Calculated properties

| crystal | symmetry | system | theory | remark | result |
|---|---|---|---|---|---|
| baddeleyite (zirconium(IV) oxide) | - | silicon–germanium defect pair (Si_Zr–Ge_Zr), minimum-energy configuration at every charge state | HSE | not checked against measurements | change in formation energy at a hydrostatic volume change of -1.5% (charge 0) -55 meV; change in formation energy at a hydrostatic volume change of +1.5% (charge 0) 56 meV; change in formation energy at -2% biaxial strain in the (001) plane (charge 0) -592 meV; change in formation energy at +2% biaxial strain in the (001) plane (charge 0) 270 meV; change in formation energy at -1% strain under uniaxial stress along [100] (charge 0) 0 meV; change in formation energy at +1% strain under uniaxial stress along [100] (charge 0) -4 meV |
| 3C-gallium monophosphide | - | vacancy–cadmium defect pair (V_Ga–Cd_Ga), minimum-energy configuration at every charge state | HSE | the pair may not be bound; not checked against measurements | change in formation energy at a hydrostatic volume change of -1.5% (charge -4, Fermi level at the valence band top) -26 meV; change in formation energy at a hydrostatic volume change of +1.5% (charge -4, Fermi level at the valence band top) 5 meV; change in formation energy at -2% biaxial strain in the (001) plane in the most favourable orientation (charge -4, Fermi level at the valence band top) -426 meV; change in formation energy at +2% biaxial strain in the (001) plane in the most favourable orientation (charge -4, Fermi level at the valence band top) -598 meV; change in formation energy at -1% strain under uniaxial stress along [110] in the most favourable orientation (charge -4, Fermi level at the valence band top) -262 meV; change in formation energy at +1% strain under uniaxial stress along [110] in the most favourable orientation (charge -4, Fermi level at the valence band top) -142 meV |
| α-Al2O3 | R-3c | Y on Al's site next to interstitial O, in its lowest form at each charge | HSE | the supercell may bias an open shell's anisotropy; not checked against measurements | change in formation energy at a hydrostatic volume change of -1.5% (charge +1, Fermi level at the valence band top) 533 meV; change in formation energy at a hydrostatic volume change of +1.5% (charge +1, Fermi level at the valence band top) -521 meV; change in formation energy at -2% biaxial strain in the (001) plane (charge +1, Fermi level at the valence band top) 1419 meV; change in formation energy at +2% biaxial strain in the (001) plane (charge +1, Fermi level at the valence band top) -1140 meV; change in formation energy at -1% strain under uniaxial stress along [100] in the most favourable orientation (charge +1, Fermi level at the valence band top) 192 meV; change in formation energy at +1% strain under uniaxial stress along [100] in the most favourable orientation (charge +1, Fermi level at the valence band top) -239 meV |
| α-quartz silicon(IV) oxide | P3221 | sulfur–hafnium defect pair (S_O–Hf_Si), minimum-energy configuration at every charge state | HSE | the supercell may bias an open shell's anisotropy; not checked against measurements | change in formation energy at a hydrostatic volume change of -1.5% (charge +1, Fermi level at the valence band top) 73 meV; change in formation energy at a hydrostatic volume change of +1.5% (charge +1, Fermi level at the valence band top) -59 meV; change in formation energy at -2% biaxial strain in the (001) plane (charge +1, Fermi level at the valence band top) 193 meV; change in formation energy at +2% biaxial strain in the (001) plane (charge +1, Fermi level at the valence band top) -104 meV; change in formation energy at -1% strain under uniaxial stress along [100] in the most favourable orientation (charge +1, Fermi level at the valence band top) -44 meV; change in formation energy at +1% strain under uniaxial stress along [100] in the most favourable orientation (charge +1, Fermi level at the valence band top) -72 meV |